| formula | system | theory | remark | result |
|---|---|---|---|---|
| a-InGaZnO4 model prepared by cooling at 270 K/ps | O atom (bonded to 2 In and 2 Zn; to 1 In and 2 Zn without the defect; 1.89 Å from the defect) at an O vacancy (charge 0; the missing O was bonded to 1 In, 1 Ga and 2 Zn; nearest metals Zn at 1.7 Å, Zn at 1.7 Å, Ga at 1.7 Å, In at 2.4 Å and In at 3.4 Å) | DFT (r2SCAN) | such values missed their lab check; a learned potential made the glass; includes a lasting rearrangement of the glass | quadrupole coupling C_Q of ¹⁷O -2.06 MHz; field-gradient asymmetry η 0.49 |
| In-Ga-Zn oxide (amorphous, 1:3:2 metal atomic ratio) | O atom (bonded to 3 Ga; 3.86 Å from the defect) at interstitial H (charge +1; as a hydroxyl; nearest metals Ga at 2.3 Å, Zn at 2.7 Å, In at 2.7 Å, Ga at 2.9 Å and In at 2.9 Å) | LAK on r2SCAN geometries | such values missed their lab check; a learned potential made the glass | quadrupole coupling C_Q of ¹⁷O 6.21 MHz |
| amorphous In-Ga-Zn oxide (In:Ga:Zn = 2:2:1) | O atom (bonded to 3 In at 2.07 to 2.12 Å), defect-free, quenched sample 2 | DFT (r2SCAN) | such values missed their lab check; a learned potential made the glass | quadrupole coupling C_Q of ¹⁷O 2.71 MHz; field-gradient asymmetry η 0.28 |
| In-Ga-Zn oxide (amorphous, 1:1:4 metal atomic ratio) | O atom (bonded to 2 In and 2 Zn; 2.60 Å from the defect) at an O vacancy holding one H (charge +1; as H on metal; the missing O was bonded to 1 In, 1 Ga and 1 Zn; nearest metals In at 1.8 Å, Zn at 2.5 Å, Ga at 2.6 Å, In at 3.2 Å and Zn at 3.4 Å) | DFT (r2SCAN) | such values missed their lab check; a learned potential made the glass | quadrupole coupling C_Q of ¹⁷O 3.19 MHz; field-gradient asymmetry η 0.82 |